First-principles data

Crystal  Case  Functional  Remark  Result
amorphous ternary oxide containing gallium and zinc in a mole ratio of 2 to 1  O atom (bonded to 2 Ga and 1 Zn; 3.15 Å from the defect) at an O vacancy (charge 0; the missing O was bonded to 3 Ga; nearest metals Ga at 1.4 Å, Ga at 1.5 Å, Ga at 2.8 Å, Ga at 3.4 Å and Ga at 3.6 Å)  DFT (r2SCAN)  such values missed their lab check; a learned potential made the glass; includes a lasting rearrangement of the glass  ¹⁷O quadrupole coupling constant (C_Q) 6.06 MHz; asymmetry parameter η of the electric field gradient tensor 0.29
amorphous ternary oxide containing gallium and zinc in a mole ratio of 1 to 5  O atom (bonded to 4 Zn; 2.57 Å from the defect) at an O vacancy holding two H (charge +2; as one H on metal and a hydroxyl; the missing O was bonded to 1 Ga and 3 Zn; nearest metals Ga at 1.7 Å, Zn at 2.1 Å, Zn at 2.1 Å, Zn at 2.3 Å and Zn at 3.4 Å)  DFT (r2SCAN)  such values missed their lab check; a learned potential made the glass  ¹⁷O quadrupole coupling constant (C_Q) 2.71 MHz; asymmetry parameter η of the electric field gradient tensor 0.59
non-crystalline In–Ga–Zn oxide with [In]:[Ga]:[Zn] = 4:1:1  O atom (bonded to 1 In and 2 Ga; to 2 In and 2 Ga without the defect; 2.81 Å from the defect) at an O vacancy (charge +2; the missing O was bonded to 3 In and 1 Ga; nearest metals Ga at 2.3 Å, In at 2.6 Å, In at 2.6 Å, In at 2.6 Å and Zn at 2.7 Å)  DFT (r2SCAN)  such values missed their lab check; a learned potential made the glass  ¹⁷O quadrupole coupling constant (C_Q) 4.72 MHz; asymmetry parameter η of the electric field gradient tensor 0.69
amorphous ternary oxide containing indium and zinc in a mole ratio of 1 to 2  O atom (bonded to 1 In and 3 Zn; 2.74 Å from the defect) at an O vacancy holding one H (charge +1; as H on metal; the missing O was bonded to 2 In and 2 Zn; nearest metals Zn at 1.9 Å, In at 2.1 Å, In at 2.2 Å, Zn at 2.7 Å and Zn at 3.4 Å)  LAK on r²SCAN geometries  such values missed their lab check; a learned potential made the glass; includes a lasting rearrangement of the glass; the sign means little, as η is near 1  ¹⁷O quadrupole coupling constant (C_Q) 1.79 MHz
amorphous In-Ga oxide (In:Ga = 1:5)  O atom (bonded to 1 In and 2 Ga at 1.82 to 2.52 Å), defect-free, quenched sample 5  HSE06 on r²SCAN geometries  such values missed their lab check; a learned potential made the glass; the sign means little, as η is near 1  ¹⁷O quadrupole coupling constant (C_Q) 5.84 MHz
amorphous ternary oxide containing indium and zinc in a mole ratio of 5 to 1  O atom (bonded to 4 In; 2.99 Å from the defect) at interstitial H (charge -1; as H on metal; nearest metals In at 1.9 Å, In at 2.0 Å, In at 2.9 Å, Zn at 3.1 Å and Zn at 3.4 Å)  LAK on r²SCAN geometries  such values missed their lab check; a learned potential made the glass; usually not the lowest form at this charge  ¹⁷O quadrupole coupling constant (C_Q) -2.09 MHz
non-crystalline In–Ga–Zn oxide with [In]:[Ga]:[Zn] = 10:1:1  O atom (bonded to 2 In and 1 Ga; 3.86 Å from the defect) at an O vacancy holding one H (charge -1; as H on metal; the missing O was bonded to 4 In; nearest metals In at 1.7 Å, In at 1.9 Å, In at 2.6 Å, In at 2.6 Å and In at 4.0 Å)  DFT (r2SCAN)  such values missed their lab check; a learned potential made the glass; it may ionize in a larger cell; metals trap two of the electrons, and in HSE06 such forms are almost never as stable as charge +1  ¹⁷O quadrupole coupling constant (C_Q) 5.08 MHz; asymmetry parameter η of the electric field gradient tensor 0.42
amorphous ternary oxide containing indium and zinc in a mole ratio of 2 to 1  O atom (bonded to 2 In and 2 Zn; 3.82 Å from the defect) at interstitial H (charge -1; as a hydroxyl; nearest metals Zn at 2.3 Å, In at 2.5 Å, In at 2.7 Å, In at 2.8 Å and In at 2.9 Å)  DFT (r2SCAN)  such values missed their lab check; a learned potential made the glass; it may ionize in a larger cell; metals trap two of the electrons, and in HSE06 such forms are almost never as stable as charge +1  ¹⁷O quadrupole coupling constant (C_Q) -2.50 MHz; asymmetry parameter η of the electric field gradient tensor 0.69
amorphous In-Ga-Zn oxide (In:Ga:Zn = 2:1:1)  O atom (bonded to 2 In and 1 Ga; 2.05 Å from the defect) at interstitial H (charge -1; as a hydroxyl; nearest metals Zn at 2.4 Å, Zn at 2.4 Å, Ga at 2.8 Å, In at 2.9 Å and Ga at 3.0 Å)  LAK on r²SCAN geometries  such values missed their lab check; a learned potential made the glass; it may ionize in a larger cell; metals trap two of the electrons, and in HSE06 such forms are almost never as stable as charge +1  ¹⁷O quadrupole coupling constant (C_Q) 3.52 MHz
amorphous ternary oxide containing indium and gallium in a mole ratio of 3 to 1  O atom (bonded to 3 In and 1 Ga; 2.91 Å from the defect) (the lower in coupling of 2 such) at an O vacancy holding one H (charge +1; as H on metal; the missing O was bonded to 4 In; nearest metals In at 2.2 Å, In at 2.4 Å, In at 2.6 Å, In at 2.7 Å and Ga at 2.9 Å)  LAK on r²SCAN geometries  such values missed their lab check; a learned potential made the glass; the sign means little, as η is near 1  ¹⁷O quadrupole coupling constant (C_Q) -2.95 MHz
amorphous ternary oxide containing indium and gallium in a mole ratio of 1 to 1  O atom (bonded to 3 Ga; 2.60 Å from the defect) at interstitial H (charge -1; as a hydroxyl; nearest metals Ga at 2.3 Å, In at 2.6 Å, In at 2.7 Å, Ga at 2.7 Å and Ga at 2.7 Å)  LAK on r²SCAN geometries  such values missed their lab check; a learned potential made the glass; metals trap two of the electrons, and in HSE06 such forms are almost never as stable as charge +1; includes a lasting rearrangement of the glass  ¹⁷O quadrupole coupling constant (C_Q) 3.64 MHz
amorphous form of Ga2O3  O atom (bonded to 3 Ga; 2.70 Å from the defect) at an O vacancy with one H 2.5 Å away (charge -1; as H on metal; the missing O was bonded to 3 Ga; the metals nearest to the vacant site are Ga at 1.1 Å, Ga at 1.6 Å, Ga at 2.5 Å, Ga at 3.1 Å and Ga at 3.4 Å)  HSE06 on r²SCAN geometries  such values missed their lab check; a learned potential made the glass; metals trap two of the electrons  ¹⁷O quadrupole coupling constant (C_Q) 5.95 MHz
non-crystalline In–Ga–Zn oxide with [In]:[Ga]:[Zn] = 3:2:1  O atom (bonded to 3 In and 1 Ga at 1.87 to 2.30 Å), defect-free, quenched sample 4  HSE06 on r²SCAN geometries  such values missed their lab check; a learned potential made the glass  ¹⁷O quadrupole coupling constant (C_Q) 2.72 MHz
amorphous ternary oxide containing indium and zinc in a mole ratio of 1 to 5  O atom (bonded to 1 In and 3 Zn; 3.58 Å from the defect) at interstitial H (charge +1; as a hydroxyl; nearest metals Zn at 2.2 Å, Zn at 2.3 Å, Zn at 2.4 Å, Zn at 2.5 Å and Zn at 2.6 Å)  LAK on r²SCAN geometries  such values missed their lab check; a learned potential made the glass  ¹⁷O quadrupole coupling constant (C_Q) -2.80 MHz
amorphous In-Ga oxide (In:Ga = 2:1)  O atom (bonded to 2 In and 1 Ga at 1.86 to 2.11 Å), defect-free, quenched sample 6  DFT (r2SCAN)  such values missed their lab check; a learned potential made the glass  ¹⁷O quadrupole coupling constant (C_Q) 4.69 MHz; asymmetry parameter η of the electric field gradient tensor 0.57
amorphous In-Ga-Zn oxide (In:Ga:Zn = 1:3:2)  O atom (bonded to 1 Ga and 3 Zn; 2.32 Å from the defect) at interstitial H (charge -1; as H on metal; nearest metals Ga at 1.6 Å, Zn at 2.3 Å, Zn at 2.4 Å, Ga at 2.7 Å and Zn at 3.1 Å)  HSE06 on r²SCAN geometries  such values missed their lab check; a learned potential made the glass; usually not the lowest form at this charge  ¹⁷O quadrupole coupling constant (C_Q) 2.96 MHz
non-crystalline In–Ga–Zn oxide with [In]:[Ga]:[Zn] = 1:1:2  O atom (bonded to 1 In and 2 Zn; 3.18 Å from the defect) at an O vacancy (charge +2; the missing O was bonded to 1 In and 2 Ga; nearest metals Ga at 1.8 Å, In at 2.4 Å, Ga at 2.7 Å, Ga at 3.2 Å and In at 3.6 Å)  HSE06 on r²SCAN geometries  such values missed their lab check; a learned potential made the glass  ¹⁷O quadrupole coupling constant (C_Q) -4.07 MHz
amorphous In-Ga-Zn oxide (In:Ga:Zn = 2:1:3)  O atom (bonded to 2 In and 2 Zn at 2.04 to 2.20 Å), defect-free, quenched sample 5  DFT (r2SCAN)  such values missed their lab check; a learned potential made the glass  ¹⁷O quadrupole coupling constant (C_Q) -2.84 MHz; asymmetry parameter η of the electric field gradient tensor 0.64
amorphous ternary oxide containing gallium and zinc in a mole ratio of 5 to 1  O atom (bonded to 3 Ga and 1 Zn; to 2 Ga and 1 Zn without the defect; 3.60 Å from the defect) at interstitial H (charge -1; as a hydroxyl; nearest metals Ga at 2.2 Å, Zn at 2.5 Å, Ga at 2.5 Å, Ga at 2.7 Å and Ga at 3.1 Å)  DFT (r2SCAN)  such values missed their lab check; a learned potential made the glass; metals trap two of the electrons; includes a lasting rearrangement of the glass; the sign means little, as η is near 1  ¹⁷O quadrupole coupling constant (C_Q) 1.83 MHz; asymmetry parameter η of the electric field gradient tensor 0.94
non-crystalline In–Ga–Zn oxide with [In]:[Ga]:[Zn] = 1:4:1  O atom (bonded to 3 Ga and 1 Zn; to 2 Ga and 1 Zn without the defect; 3.21 Å from the defect) at interstitial H (charge +1; as a hydroxyl; nearest metals Ga at 2.3 Å, Ga at 2.4 Å, Ga at 2.7 Å, Ga at 3.0 Å and Ga at 3.0 Å)  HSE06 on r²SCAN geometries  such values missed their lab check; a learned potential made the glass  ¹⁷O quadrupole coupling constant (C_Q) -3.58 MHz
amorphous In-Ga-Zn oxide (In:Ga:Zn = 5:1:3)  O atom (bonded to 4 In at 2.02 to 2.23 Å), defect-free, quenched sample 5  HSE06 on r²SCAN geometries  such values missed their lab check; a learned potential made the glass  ¹⁷O quadrupole coupling constant (C_Q) -2.44 MHz
amorphous ternary oxide containing gallium and zinc in a mole ratio of 1 to 1  O atom (bonded to 4 Zn; 3.50 Å from the defect) at interstitial H (charge -1; as a hydroxyl; nearest metals Zn at 2.6 Å, Ga at 2.6 Å, Zn at 2.7 Å, Zn at 2.8 Å and Ga at 2.9 Å)  HSE06 on r²SCAN geometries  such values missed their lab check; a learned potential made the glass; metals trap two of the electrons  ¹⁷O quadrupole coupling constant (C_Q) -0.74 MHz
non-crystalline In–Ga–Zn oxide with [In]:[Ga]:[Zn] = 1:2:1  O atom (neighbours Ga at 1.81 Å (which has 4 O), Zn at 2.08 Å (5 O), In at 2.14 Å (5 O); 2.91 Å from the defect) at interstitial H (charge -1; as H on metal; nearest metals Ga at 1.6 Å, Zn at 2.6 Å, Ga at 2.8 Å, Zn at 2.9 Å and In at 3.0 Å)  DFT (r2SCAN)  such values missed their lab check; a learned potential made the glass; usually not the lowest form at this charge; includes a lasting rearrangement of the glass  ¹⁷O quadrupole coupling constant (C_Q) 6.11 MHz; asymmetry parameter η of the electric field gradient tensor 0.53
amorphous form of In2O3  O atom (bonded to 4 In; 3.82 Å from the defect) at interstitial H (charge -1; as a hydroxyl; nearest metals In at 2.6 Å, In at 2.7 Å, In at 2.7 Å, In at 2.9 Å and In at 2.9 Å)  DFT (r2SCAN)  such values missed their lab check; a learned potential made the glass; metals trap two of the electrons, and in HSE06 such forms are almost never as stable as charge +1; includes a lasting rearrangement of the glass  ¹⁷O quadrupole coupling constant (C_Q) -1.32 MHz; asymmetry parameter η of the electric field gradient tensor 0.79
amorphous ternary oxide containing indium and zinc in a mole ratio of 1 to 1  O atom (bonded to 1 In and 3 Zn; 3.33 Å from the defect) at interstitial H (charge -1; as a hydroxyl; nearest metals Zn at 2.5 Å, Zn at 2.6 Å, Zn at 2.7 Å, In at 2.9 Å and Zn at 3.2 Å)  LAK on r²SCAN geometries  such values missed their lab check; a learned potential made the glass; it may ionize in a larger cell; metals trap two of the electrons, and in HSE06 such forms are almost never as stable as charge +1  ¹⁷O quadrupole coupling constant (C_Q) -1.55 MHz
non-crystalline In–Ga–Zn oxide with [In]:[Ga]:[Zn] = 2:3:1  O atom (bonded to 1 In and 2 Ga; 3.36 Å from the defect) at interstitial H (charge -1; as H on metal; nearest metals In at 1.7 Å, In at 3.0 Å, Ga at 3.1 Å, Ga at 3.3 Å and Ga at 3.6 Å)  HSE06 on r²SCAN geometries  such values missed their lab check; a learned potential made the glass; usually not the lowest form at this charge  ¹⁷O quadrupole coupling constant (C_Q) 4.72 MHz
amorphous ternary oxide containing indium and zinc in a mole ratio of 1 to 3  O atom (bonded to 1 In and 3 Zn; 3.44 Å from the defect) at an O vacancy (charge 0; the missing O was bonded to 1 In and 3 Zn; nearest metals Zn at 1.8 Å, Zn at 1.9 Å, In at 2.2 Å, Zn at 2.8 Å and Zn at 3.4 Å)  LAK on r²SCAN geometries  such values missed their lab check; a learned potential made the glass  ¹⁷O quadrupole coupling constant (C_Q) 0.90 MHz
amorphous ternary oxide containing indium and gallium in a mole ratio of 1 to 2  O atom (bonded to 3 In and 1 Ga at 1.86 to 2.34 Å), defect-free, quenched sample 7  DFT (r2SCAN)  such values missed their lab check; a learned potential made the glass  ¹⁷O quadrupole coupling constant (C_Q) -2.42 MHz; asymmetry parameter η of the electric field gradient tensor 0.64
amorphous form of InGaZnO4  O atom (bonded to 2 Ga and 1 Zn; 4.00 Å from the defect) at an O vacancy with one H 2.1 Å away (charge -1; as H on metal; the missing O was bonded to 1 Ga and 2 Zn; the metals nearest to the vacant site are Zn at 1.4 Å, Ga at 1.6 Å, Zn at 2.8 Å, Zn at 3.4 Å and Zn at 3.6 Å)  HSE06 on r²SCAN geometries  such values missed their lab check; a learned potential made the glass; metals trap two of the electrons, and in HSE06 such forms are almost never as stable as charge +1; the sign means little, as η is near 1  ¹⁷O quadrupole coupling constant (C_Q) -4.71 MHz
amorphous In-Ga-Zn oxide (In:Ga:Zn = 3:1:1)  O atom (bonded to 1 In, 1 Ga and 2 Zn; 3.42 Å from the defect) at an O vacancy (charge 0; the missing O was bonded to 2 In and 2 Zn; nearest metals In at 1.6 Å, In at 1.8 Å, Zn at 2.3 Å, Zn at 2.5 Å and Zn at 3.2 Å)  DFT (r2SCAN)  such values missed their lab check; a learned potential made the glass; includes a lasting rearrangement of the glass  ¹⁷O quadrupole coupling constant (C_Q) -2.64 MHz; asymmetry parameter η of the electric field gradient tensor 0.81
amorphous ternary oxide containing gallium and zinc in a mole ratio of 1 to 2  O atom (bonded to 3 Zn; 3.46 Å from the defect) at an O vacancy (charge +2; the missing O was bonded to 1 Ga and 3 Zn; nearest metals Zn at 2.3 Å, Zn at 2.8 Å, Zn at 3.3 Å, Zn at 3.3 Å and Zn at 3.6 Å)  HSE06 on r²SCAN geometries  such values missed their lab check; a learned potential made the glass; includes a lasting rearrangement of the glass  ¹⁷O quadrupole coupling constant (C_Q) 5.24 MHz
non-crystalline In–Ga–Zn oxide with [In]:[Ga]:[Zn] = 1:3:6  O atom (bonded to 2 Ga and 2 Zn; 3.17 Å from the defect) at an O vacancy holding one H (charge +1; as H on metal; the missing O was bonded to 2 Ga and 1 Zn; nearest metals Ga at 1.8 Å, Ga at 1.8 Å, Zn at 2.6 Å, Zn at 3.2 Å and Ga at 3.4 Å)  LAK on r²SCAN geometries  such values missed their lab check; a learned potential made the glass  ¹⁷O quadrupole coupling constant (C_Q) 2.16 MHz